Computed values

[LAK on r2SCAN geometries] amorphous indium-gallium oxide (2:1 In:Ga), In atom (bonded to 6 O; 3.80 Å from the defect) at interstitial H (charge -1; as a hydroxyl; nearest metals In at 2.1 Å, In at 2.4 Å, In at 2.4 Å, In at 2.7 Å and In at 2.8 Å) (remark: such values missed their lab check, which had only other elements; a learned potential made the glass; the structure isn't a minimum in HSE06; it may ionize in a larger cell; metals trap two of the electrons, and in HSE06 such forms are almost never as stable as charge +1): C_Q (e²qQ/h) of ¹¹⁵In = 349 MHz
[DFT-r2SCAN] amorphous mixed oxide of indium, gallium and zinc in the atomic proportions 2:1:3, In atom (bonded to 6 O; 3.73 Å from the defect) at interstitial H (charge +1; as a hydroxyl; nearest metals Ga at 2.4 Å, In at 2.5 Å, Zn at 2.6 Å, Zn at 2.7 Å and In at 3.2 Å) (remark: such values missed their lab check, which had only other elements; a learned potential made the glass; includes a lasting rearrangement of the glass): C_Q (e²qQ/h) of ¹¹⁵In = 113 MHz, asymmetry parameter of the nuclear quadrupole interaction = 0.44
[HSE06 on r2SCAN geometries] amorphous In-Ga oxide (In:Ga = 1:2), In atom (bonded to 6 O; to 5 O without the defect; 3.37 Å from the defect) at an O vacancy (charge +2; the missing O was bonded to 2 Ga; nearest metals Ga at 2.2 Å, Ga at 2.7 Å, Ga at 2.9 Å, In at 3.4 Å and In at 3.5 Å) (remark: such values missed their lab check, which had only other elements; a learned potential made the glass): C_Q (e²qQ/h) of ¹¹⁵In = 236 MHz
[LAK on r2SCAN geometries] amorphous indium-gallium oxide (1:1 In:Ga), In atom (bonded to 5 O; 3.69 Å from the defect) at an O vacancy (charge 0; the missing O was bonded to 2 In and 1 Ga; nearest metals Ga at 1.6 Å, In at 2.0 Å, In at 2.3 Å, In at 3.6 Å and In at 3.7 Å) (remark: such values missed their lab check, which had only other elements; a learned potential made the glass): C_Q (e²qQ/h) of ¹¹⁵In = -161 MHz
[DFT-r2SCAN] amorphous indium-gallium oxide (1:5 In:Ga), In atom (bonded to 6 O; to 5 O without the defect; 3.22 Å from the defect) at interstitial H (charge -1; as H on metal; nearest metals Ga at 1.5 Å, Ga at 2.7 Å, Ga at 2.9 Å, In at 3.2 Å and Ga at 3.3 Å) (remark: such values missed their lab check, which had only other elements; a learned potential made the glass; usually not the lowest form at this charge; includes a lasting rearrangement of the glass): C_Q (e²qQ/h) of ¹¹⁵In = -299 MHz, asymmetry parameter of the nuclear quadrupole interaction = 0.71
[LAK on r2SCAN geometries] amorphous indium-zinc oxide (2:1 In:Zn), In atom (bonded to 6 O; 3.02 Å from the defect) at interstitial H (charge +1; as a hydroxyl; nearest metals In at 2.6 Å, In at 2.7 Å, In at 2.8 Å, In at 2.9 Å and In at 3.0 Å) (remark: such values missed their lab check, which had only other elements; a learned potential made the glass): C_Q (e²qQ/h) of ¹¹⁵In = 129 MHz
[LAK on r2SCAN geometries] low-density a-InGaZnO₄ (ρ = 5.24 g/cm³), In atom (bonded to 5 O; 3.57 Å from the defect) at an O vacancy with one H 2.4 Å away (charge -1; as H on metal; the missing O was bonded to 1 Ga and 2 Zn; the metals nearest to the vacant site are Zn at 1.5 Å, Ga at 1.6 Å, Zn at 1.6 Å, Zn at 3.5 Å and Ga at 3.6 Å) (remark: such values missed their lab check, which had only other elements; a learned potential made the glass; metals trap two of the electrons, and in HSE06 such forms are almost never as stable as charge +1): C_Q (e²qQ/h) of ¹¹⁵In = 211 MHz
[DFT-r2SCAN] amorphous indium-zinc oxide (1:2 In:Zn), In atom (with a share of the trapped electrons; neighbours O at 2.08, 2.09 and 2.15 Å; nearest metal In at 2.66 Å; 3.97 Å from the defect) at interstitial H (charge -1; as a hydroxyl; nearest metals Zn at 2.4 Å, Zn at 2.5 Å, In at 2.9 Å, Zn at 3.0 Å and In at 3.1 Å) (remark: such values missed their lab check, which had only other elements; a learned potential made the glass; it may ionize in a larger cell; metals trap two of the electrons, and in HSE06 such forms are almost never as stable as charge +1; includes a lasting rearrangement of the glass): C_Q (e²qQ/h) of ¹¹⁵In = -260 MHz, asymmetry parameter of the nuclear quadrupole interaction = 0.68
[LAK on r2SCAN geometries] amorphous mixed oxide of indium, gallium and zinc in the atomic proportions 2:3:1, In atom (neighbours O at 2.05, 2.05, 2.14, 2.27 and 2.50 Å; nearest metal Ga at 3.12 Å; 2.28 Å from the defect) at an O vacancy (charge +2; the missing O was bonded to 2 In, 1 Ga and 1 Zn; nearest metals In at 2.3 Å, In at 2.6 Å, Zn at 2.7 Å, Ga at 2.7 Å and In at 3.4 Å) (remark: such values missed their lab check, which had only other elements; a learned potential made the glass): C_Q (e²qQ/h) of ¹¹⁵In = -268 MHz, asymmetry parameter of the nuclear quadrupole interaction = 0.88
[HSE06 on r2SCAN geometries] amorphous mixed oxide of indium, gallium and zinc in the atomic proportions 5:1:6, In atom (bonded to 6 O; 3.94 Å from the defect) at an O vacancy with one H 2.0 Å away (charge -1; as H on metal; the missing O was bonded to 1 In, 1 Ga and 1 Zn; the metals nearest to the vacant site are Zn at 1.6 Å, Ga at 1.7 Å, In at 2.3 Å, Zn at 3.4 Å and In at 3.4 Å) (remark: such values missed their lab check, which had only other elements; a learned potential made the glass; it may ionize in a larger cell; metals trap two of the electrons, and in HSE06 such forms are almost never as stable as charge +1): C_Q (e²qQ/h) of ¹¹⁵In = 137 MHz
[DFT-r2SCAN] amorphous mixed oxide of indium, gallium and zinc in the atomic proportions 3:1:2, In atom (bonded to 5 O; 3.41 Å from the defect) at an O vacancy (charge +2; the missing O was bonded to 1 In, 1 Ga and 1 Zn; nearest metals Zn at 1.8 Å, Ga at 2.0 Å, In at 2.6 Å, In at 3.3 Å and In at 3.4 Å) (remark: such values missed their lab check, which had only other elements; a learned potential made the glass; the structure isn't a minimum in HSE06): C_Q (e²qQ/h) of ¹¹⁵In = -163 MHz, asymmetry parameter of the nuclear quadrupole interaction = 0.65
[LAK on r2SCAN geometries] amorphous mixed oxide of indium, gallium and zinc in the atomic proportions 1:4:1, In atom (bonded to 5 O; to 6 O without the defect; 2.72 Å from the defect) at an O vacancy holding one H (charge +1; as H on metal; the missing O was bonded to 1 In, 1 Ga and 1 Zn; nearest metals Ga at 2.1 Å, Zn at 2.1 Å, In at 2.7 Å, Ga at 2.7 Å and Zn at 3.1 Å) (remark: such values missed their lab check, which had only other elements; a learned potential made the glass): C_Q (e²qQ/h) of ¹¹⁵In = 205 MHz